Calculated properties

Pb3Cd2Se5 (space group R-3m), -1% axial strain in the [11-20] direction
functional: r2SCAN
hole mass (harmonic mean over directions): 0.295 m_e
energy relative to the unstrained cell: 0.553 meV/atom
uniaxial stress, positive in tension: -0.611 GPa

C8H6As2O2Te4 (space group P-1), at a pressure of 1.5 GPa
functional: BEEF-vdW
remark: doubtful: the cell isn't fully relaxed
volume: 16.5 Å³ per atom

Rh3Au5 (space group I-4m2)
functional: rMS-RPBEl
remark: doubtful: it includes the strain energy of another functional's geometry
formation energy: 0.16 eV per atom

CsRbMgI4 (space group Cmmm)
functional: HSE06
formation energy: -1.51 eV per atom